Calculated properties

amorphous HfO$_2$ with 6.7 OH per 100 Å² of surface, reaction [C2H2N3]* + HfCp(NMe2)3 → NMe2* + [C2H2N3]Hf(C5H5)(NMe2)2* (HfCp(NMe2)3 = (cyclopentadienyl)tris(dimethylamido)hafnium) at a full inhibitor layer of 1,2,4-triazole (bound by triazole + OH* → C2H2N3* + H2O; 4.2 per nm²), less one molecule per cell,, 10 Pa gas pressure, 1.19 nm² cell by transition-state theory on HSE06-D3(BJ)//r²SCAN+rVV10 (remark: not checked against measurements; an unconfirmed saddle; one patch of a glass that a learned potential made; the product can fall back, so it assumes a further step that takes 1 s; with estimated vibrations) => log10 of net reaction events per site per second at 150 °C, disregarding competing reactions -11.3, log10 of net reaction events per site per second at 250 °C, disregarding competing reactions -12.1, log10 of net reaction events per site per second at 350 °C, disregarding competing reactions -13.2